DFT results

| compound | space group | case | theory | remark | result |
|---|---|---|---|---|---|
| ZnFeO₂ | P4̄m2 | - | r2SCAN+U | - | net spin moment 0.0 μB per atom |
| Cs₂MgV₈Si₁₆O₄₆ | P1 | - | r2SCAN+U+rVV10 | - | computed band gap 0.0 eV |
| MnSc₂S₄ | Imma | (211) surface plane | r²SCAN | - | specific surface energy 0.7 J/m^2 |
| SrTh₂H₆ | P3̄m1 | (0001) surface plane | r²SCAN | - | specific surface energy 0.3 J/m^2 |
| Re₄MnAlB₂ | P6̄m2 | - | r²SCAN | - | heat of formation -0.1 eV atom⁻¹ |
| Ni₂Mn₃O₈ | Pmn2₁ | - | r²SCAN | - | net spin moment 0.4 μB per atom |
| Ca₄NiO₅ | Immm | - | r2SCAN+U | - | heat of formation -2.8 eV atom⁻¹ |
| InTaF6 | R-3 | - | r²SCAN | - | atomic volume 16 Å³/atom |
| YBiSnO₆ | I4mm | - | r2SCAN+rVV10 | - | atomic volume 12 Å³/atom |
| PoTeSe | P3̄m1 | - | rev-vdW-DF2 | - | net spin moment 0.0 μB per atom |
| PdC | Cmcm | - | r2SCAN+rVV10 | - | net spin moment 0.0 μB per atom |
| bonattite (CuSO₄·3H₂O) | - | - | HSE | - | computed minimum vertical gap between the valence and conduction bands 4.37 eV |
| Co₃Ni₃C | P3̄m1 | - | r²SCAN | the magnetic order is undecided | max. atomic moment 1.98 μB; net magnetization 1.21 T; abs((N_↑ − N_↓)/(N_↑ + N_↓)) at EF 71 %; lowest energy among non-FM spin configurations, referenced to FM 0.0 meV per magnetic atom |
| Mn₂Au₂Te | I4̄m2 | - | r2SCAN+rVV10 | the magnetic order is undecided | net spin moment 0.0 μB per atom |
| Zn2S3 | C2221 | - | r2SCAN+rVV10 | - | heat of formation -0.7 eV atom⁻¹ |
| Co₂Zr₂TaN₅ | P1̄ | - | r²SCAN | - | crystallographic density Dx 8.48 g/cm³; atomization energy per atom 6.33 eV atom⁻¹; electronic DOS g(EF) 0.08 per eV per atom |
| CaTi₄O₈ | P1̄ | - | r2SCAN+U | - | net spin moment 0.0 μB per atom |
| BaI₂ | Fm3̄m | - | HSE | - | computed band gap 4.5 eV |
| Ca₈La₁₂Fe₈AgC₁₂Sb₇ | Fm3̄m | - | r²SCAN | - | shear elastic modulus 41 GPa; Young's modulus E 101 GPa |
| CuAuO(SeO₃) | P1̄ | - | r2SCAN+rVV10 | - | crystallographic density Dx 6.85 g/cm³; formation energy with respect to competing phases 64 meV atom⁻¹; atomization energy per atom 3.72 eV atom⁻¹ |
| VMn2C | Pnma | double counting: fixed, bands: r2scan, kelvin: 600 | r2SCAN+DMFT at 600 K with a fixed double counting, paramagnetic | - | DMFT-calculated electronic gap of the paramagnet 0.0 eV; m*/m_DFT from DMFT 1.44; γ_DMFT per f.u. 10.8 mJ/(mol K²); largest PM-state long-lived site magnetic moment along one axis calculated with DMFT 0.36 μB; highest DMFT-calculated instantaneous local moment along the quantization axis 1.99 μB |
| In₂SnO₄ | P2₁2₁2₁ | - | r2SCAN+rVV10 | - | crystallographic density Dx 7.22 g/cm³; formation energy with respect to competing phases 118 meV atom⁻¹; atomization energy per atom 4.54 eV atom⁻¹ |
| Al₄SiC₂ | Fd3̄m | - | r²SCAN | - | net spin moment 0.0 μB per atom |
| La₂VO₅ | P2₁/m | - | r2SCAN+U | - | crystallographic density Dx 5.50 g/cm³; formation energy with respect to competing phases -10 meV atom⁻¹ |
| LaRuBeZn | Pmma | - | r2SCAN+rVV10 | - | heat of formation -0.3 eV atom⁻¹ |
| SiC | R3̄m | - | r2SCAN+rVV10 | - | net spin moment 0.0 μB per atom |
| BaFeTe₃ | P2₁/c | - | r²SCAN | - | heat of formation -0.8 eV atom⁻¹ |
| W26S53 | P1 | - | r2SCAN+D4 | - | atomic volume 19 Å³/atom |
| Cu₂IrO₄ | P4₁22 | - | r²SCAN | - | max. atomic moment 0.79 μB; net magnetization 0.46 T; abs((N_↑ − N_↓)/(N_↑ + N_↓)) at EF 97 %; lowest energy among non-FM spin configurations, referenced to FM 12 meV per magnetic atom |
| HfTi₂C₃ | Immm | (010) surface plane | r²SCAN | - | specific surface energy 1.8 J/m^2 |
| AlVO(BO₃) | Pnma | - | r2SCAN+U | - | max. atomic moment 2.18 μB; net magnetization 0.00 T; lowest energy among non-FM spin configurations, referenced to FM -102 meV per magnetic atom |
| CaZr₃P₄ | R3̄m | - | r²SCAN | - | bulk modulus B0 110 GPa |